formula, symmetry, system, theory, result
TiRh2Zn, "P4/mmm, #123", -, r2SCAN, interband part of Im ε(ω) at a photon energy of 0.5 eV 23; interband part of Im ε(ω) at a photon energy of 0.75 eV 37; interband part of Im ε(ω) at a photon energy of 1 eV 38; interband part of Im ε(ω) at a photon energy of 1.25 eV 33; interband part of Im ε(ω) at a photon energy of 1.5 eV 29; interband part of Im ε(ω) at a photon energy of 2 eV 28
CuAu-ordered InGaP2, -, -, r2SCAN shifted to the HSE06 gap, refractive index at 589 nm (E ⊥ c) 3.40; refractive index at 589 nm for light polarized along c 3.45
NaTbSiS4, "P2_1/m, #11", -, r2SCAN, splitting of the top two valence bands 0.25 eV
Y4RuSe2, "Cmcm, #63", recoil-free γ-ray resonance absorption by ruthenium-99, r2SCAN+rVV10, chemical isomer shift of Ru relative to ruthenium metal 0.09 mm/s; ruthenium nuclear quadrupole coupling e²Qq -0.90 mm/s; Ru-site Vzz -11.6 ×10²¹ V/m²; EFG asymmetry (Ru) 0.02
Sn4Te2SeS, "P2/m, #10", -, r2SCAN+rVV10, elastic constant C11 90.4 GPa; elastic constant C12 24.1 GPa; elastic constant C13 38.0 GPa; elastic constant C22 92.6 GPa; elastic constant C23 40.8 GPa; elastic constant C33 78.0 GPa
(NH4)2TiF6 (ammonium hexafluorotitanate), "P-3m1, #164", -, HSE06, calculated energy band gap 7.19 eV
Dy2ReO5, "I4/m, #87", -, r2SCAN, splitting of the top two valence bands 0.00 eV
Zr2PdAu, "Pmc2_1, #26", -, r2SCAN, bulk modulus B0 143 GPa
YRh4O8, "R-3m, #166", -, r2SCAN, real relative permittivity (n² − k²) at 633 nm 7.3; imaginary part of the relative permittivity at 633 nm 0.36
C4H8N2NiO6, "P2_1/c, #14", -, r2SCAN+U+rVV10, number of 2p electrons per carbon atom in filled states 2.0; centroid of the occupied C 2p PDOS (E_VBM = 0) -6.32 eV; number of 2p electrons per oxygen atom in filled states 4.8; centroid of the occupied O 2p PDOS (E_VBM = 0) -3.62 eV
Li2CaMg10, "Fmmm, #69", -, r2SCAN, nearest-neighbour spacing d(Li–Li) 2.89 Å; nearest-neighbour spacing d(Mg–Mg) 2.89 Å; nearest-neighbour bond length d(Li–Mg) 2.94 Å; nearest-neighbour bond length d(Ca–Mg) 3.64 Å
LaMgCo2Ge2, P4mm, -, r2SCAN, d(log moment)/d(log volume) 1.43; bulk modulus 77.2 GPa
CsTl2F7, "Cmmm, #65", -, r2SCAN, elastic constant C44 20.8 GPa; elastic constant C55 12.2 GPa; elastic constant C66 19.5 GPa
Y3Ir7B2, R-3m, -, r2SCAN, bare intraband plasma frequency ħω_p 2.34 eV; minimum unscreened plasma energy over polarizations 2.28 eV; lowest volume plasmon energy Ep 15.75 eV; localized surface plasmon resonance quality factor −ε1/ε2 at 633 nm 0.13; solar absorptance αs (opaque) 38 %; VLT (10 nm film) 16 %
ZnNiAlO4, "C2/c, #15", -, r2SCAN+U, nearest-neighbour bond length d(Al–O) 1.88 Å; nearest-neighbour bond length d(Ni–O) 1.89 Å; nearest-neighbour bond length d(Zn–O) 1.94 Å
PrNdH2I4, "P-6m2, #187", -, r2SCAN+rVV10, me* (∥ ab) 1.4 mₑ; me*[001] 0.57 mₑ
Y2InGa3, "Fmmm, #69", -, r2SCAN, mean net atomic charge of Y from Bader analysis 1.63 e; mean net atomic charge of In from Bader analysis -0.87 e; mean net atomic charge of Ga from Bader analysis -0.80 e
LiGeSbSe3, "P3m1, #156", -, r2SCAN, average QTAIM atomic volume of Li 4.1 Å3; average QTAIM atomic volume of Ge 18.9 Å3; average QTAIM atomic volume of Sb 21.7 Å3; average QTAIM atomic volume of Se 31.6 Å3
Li2Mn2OF6, "P-1, #2", -, r2SCAN+U, energy above the convex hull 23 meV per atom; density 3.58 g/cc
KCoRhF6, P312, -, r2SCAN+U, "electron DOS effective mass 14 mₑ; effective density of states at the conduction band edge at 300 K 1.3e+21 per cm³; spacing of the two lowest conduction bands in the spin channel of the CBM 0.00 eV; energy offset to the CBM of the other spin channel 0.02 eV; effective mass of holes 40 mₑ; m*_DOS,h 28 mₑ"
Ca2RhIrN2, "Pmmm, #47", -, r2SCAN, plasma energy 5.58 eV; square root of the mean-square Fermi velocity 7.01 ×10⁵ m/s; bulk resistivity × electron mean free path 11.8 ×10⁻¹⁶ Ω m²; smallest intraband plasma frequency 2.93 eV; highest plasma frequency ωp in any direction 6.76 eV; ρ0λ along the best axis 8.82 ×10⁻¹⁶ Ω m²
Rb2CrBr4Cl2, Cmme, -, r2SCAN+U+rVV10 shifted to the HSE06 gap, calculated absorption onset energy minus bandgap 0.03 eV; direct optical absorption onset E_onset at 10 μm⁻¹ 0.32 eV; direct contribution to the absorption coefficient at 589 nm 2.9 per μm; ideal solar conversion efficiency of a 0.5 micron thick PV cell without phonon-assisted absorption 4.4 %
Tl2(SeH)I, "P2_1/m, #11", -, r2SCAN+rVV10 shifted to the HSE06 gap, long-wavelength refractive index 2.66; high-frequency dielectric constant 7.09; 589 nm refractive index 3.08; zero-frequency electronic birefringence Δn(0) 0.202; birefringence (λ = 589 nm) 0.458; direct optical absorption onset E_onset at 1 μm⁻¹ 2.17 eV
FrCdAuS2, "Cmme, #67", -, r2SCAN+rVV10, nearest-neighbour bond length d(Au–S) 2.32 Å; nearest-neighbour bond length d(Cd–S) 2.59 Å; nearest-neighbour bond length d(Fr–S) 3.59 Å